Computed values

Task: estimate the HSE06 + spin-orbit coupling result for the silver magnesium indium telluride AgMg$_2$InTe$_4$ (I-42m).
Answer: relaxation-time-normalized electrical conductivity of the undoped crystal at 900 K 5.9e-05 ×10¹⁸ per Ω m s

Q: What does r2SCAN+U and HSE06 give for the bismuth copper iron oxide Bi$_2$CuFeO$_6$ (R3)?
A: The clamped-ion dielectric permittivity ε(∞) is 9.28, the ε$_0$ − ε$_∞$ is 34.6, the optical refractive index is 3.05, the n$_{max}$ − n$_{min}$ is 0.122, the below-gap reflectance is 0.256 and the optical polarizability is 21.2 Å³ per formula unit.

Q: What does r²SCAN give for the Sr-Mg-Sn compound SrMgSn (Pnma)?
A: The mean phonon frequency ⟨ω⟩ for Sr atoms is 100 cm-1, the mean phonon frequency ⟨ω⟩ for Mg atoms is 195 cm-1 and the mean phonon frequency ⟨ω⟩ for Sn atoms is 98 cm-1.

Task: estimate the r²SCAN result for the scandium zirconium fluoride ScZr$_3$F$_{15}$ (R-3c) (300 K).
Answer: lattice thermal conductivity along the a axis 2.8 W/m-K, κ$_L$ along b 2.8 W/m-K and lattice thermal conductivity along the c axis 4.1 W/m-K